{"compound": "CO2", "space_group": "P42/mnm", "system": "at 2 GPa", "method": "LDA", "computed minimum direct band gap [eV]": 7.178}
{"compound": "rhombohedral Ir₂AgCu₃Al₂", "space_group": "R3m", "system": "(0001)-plane biaxial strain: -2%", "method": "optB88-vdW", "D(E) averaged from about 0.2 eV below to about 0.2 eV above EF [states/eV per atom]": 0.437}